Computed values

MACE-MPA-0+D3(BJ) (machine-learned potential) gives Zr2CaBaO6 [Fm-3m, No. 225] (remark: doubtful: the cell and its end members may not have kept one structure) a mixing energy relative to BaZrO3 and CaZrO3 in the Pm-3m structure of 4.178 meV per atom.